PbTe(111)/TlI(010) heterojunction | r²SCAN+rVV10 with HSE06 band edges | valence offset (film less substrate): 0.909 eV | conduction offset (film less substrate): -0.956 eV
R-3m BaTiF6(01-12) on Pca21 HfO2(110), fit 2 | r²SCAN+rVV10 with HSE06 band edges | valence offset (film less substrate): -2.33 eV | conduction offset (film less substrate): -1.73 eV
F-43m AlP(110) on Pnma GeS(100) | r²SCAN+rVV10 | work of separation: 0.424 J/m² | shortest distance across: 2.37 Å | interface dipole: 0.748 eV
2D heterostructure BiITe/PtSSe | r²SCAN+rVV10 with HSE06 band edges (remark: this method failed a lab check: barrier for holes) | hole barrier from the lower sheet into the upper: -0.183 eV
NiB(010)/BAs(100) Schottky contact | r²SCAN+rVV10 with HSE06 band edges (remark: this method failed a lab check: a barrier's change between two metals on one substrate) | electron barrier: 1.50 eV | hole barrier: 0.258 eV
TaSe3(001)/In2O3(100) interface | r²SCAN+rVV10 | shortest distance across: 1.81 Å | interface dipole: -0.175 eV
monolayer GeSe on Zn(0001) | r²SCAN+rVV10 | unrelaxed work of separation: 0.587 J/m² | spacing: 3.00 Å | work function of the contact: 4.25 eV | change of vacuum level on adding the sheet: -0.0967 eV
Al(100)/Y2GeO5(110) interface | r²SCAN+rVV10 (remark: this method failed a lab check: work of separation) | work of separation: 1.50 J/m²
Sn(101)/YAg(111) interface, fit 3 | r²SCAN+rVV10 | work of separation: 2.23 J/m² | shortest distance across: 2.86 Å | contact potential: 1.42 eV
KI(100)/monoclinic BiVO4(010) interface | r²SCAN+rVV10 | work of separation: 0.519 J/m² | shortest distance across: 2.77 Å | interface dipole: -1.03 eV
YScO3(110)/FeP2(010) heterojunction | r²SCAN+rVV10 with HSE06 band edges | valence offset (film less substrate): -2.66 eV | conduction offset (film less substrate): 2.02 eV
P63/mmc RhTe(10-10) on Pnma Ca3SiO(100) | r²SCAN+rVV10 (remark: this method failed a lab check: work of separation) | work of separation: 1.42 J/m²
Sr2B2O5(001)/Bi2MoO6(100) heterojunction | r²SCAN+rVV10 with HSE06 band edges | valence offset (film less substrate): -0.347 eV | conduction offset (film less substrate): 2.78 eV
Pt(111)/Nb(111) interface, fit 3 | r²SCAN+rVV10 | work of separation: 5.32 J/m² | shortest distance across: 2.53 Å | contact potential: 1.86 eV
cubic CdSe(110)/MgO(100) interface | r²SCAN+rVV10 | work of separation: 0.348 J/m² | shortest distance across: 2.42 Å | interface dipole: 0.948 eV
P63/mmc Ti2AlN(0001) on R-3m Ca2AsI(0001) | r²SCAN+rVV10 (remark: this method failed a lab check: work of separation) | work of separation: 0.925 J/m²
Sn(110)/Ru(10-11) interface | r²SCAN+rVV10 | work of separation: 3.36 J/m² | shortest distance across: 2.58 Å | contact potential: -0.473 eV
InP(111)A/Se(10-10) heterojunction, fit 2 | r²SCAN+rVV10 with HSE06 band edges | valence offset (film less substrate): -0.632 eV | conduction offset (film less substrate): -0.825 eV
Y2O3(110)/HfS3(001) interface | r²SCAN+rVV10 | work of separation: 0.494 J/m² | shortest distance across: 2.99 Å | interface dipole: -0.133 eV
hexagonal C(0001)/RbAu(110) Schottky contact | r²SCAN+rVV10 with HSE06 band edges (remark: this method failed a lab check: a barrier's change between two metals on one substrate) | electron barrier: 0.740 eV | hole barrier: -0.560 eV
Cu3Au(111)/BeAl2O4(100) interface | r²SCAN+rVV10 | shortest distance across: 2.13 Å | interface dipole: 0.575 eV
Al(111)/BaAgSb(0001) Schottky contact | r²SCAN+rVV10 with HSE06 band edges (remark: this method failed a lab check: a barrier's change between two metals on one substrate) | electron barrier: 0.801 eV | hole barrier: -0.446 eV
beta1-trinickel silicide | r2SCAN | volume: 10.4 Å³/atom
P-6m2 TaN(11-20) on Cm AlGa3N4(010) [wurtzite (11-20)] | r²SCAN+rVV10 (remark: this method failed a lab check: work of separation) | work of separation: 2.95 J/m²
orthorhombic lanthanum indate (Pnma, orthorhombic) | r2SCAN | shear modulus: 63 GPa | Young's modulus: 167 GPa
Fm-3m Co(111) on Fd-3m LaNi2(111) | r²SCAN+rVV10 | shortest distance across: 2.51 Å | contact potential: 1.57 eV
1L-ZrSe2 on an As(0001) electrode | r²SCAN+rVV10 with HSE06 band edges (remark: this method failed a lab check: a barrier's change between two contacts, against spectra) | electron barrier: 0.236 eV | hole barrier: 0.806 eV
ZrS(001)/LiCl(100) Schottky contact, fit 2 | r²SCAN+rVV10 with HSE06 band edges (remark: this method failed a lab check: a barrier's change between two metals on one substrate) | electron barrier: 3.17 eV | hole barrier: 4.73 eV
CuRhO2(01-12)/Si(100) heterojunction | r²SCAN+rVV10 with HSE06 band edges | valence offset (film less substrate): -0.656 eV | conduction offset (film less substrate): 0.520 eV
HgF2(111)/Ge(111) interface | r²SCAN+rVV10 | work of separation: 1.70 J/m² | shortest distance across: 1.80 Å | interface dipole: 1.80 eV
La2Hf2O7(110)/GaP(110) interface | r²SCAN+rVV10 | work of separation: 0.906 J/m² | shortest distance across: 1.91 Å | interface dipole: -1.69 eV
Nb2AlC(10-10)/NiB(010) interface, fit 2 | r²SCAN+rVV10 | work of separation: 2.75 J/m² | shortest distance across: 2.23 Å | contact potential: -1.01 eV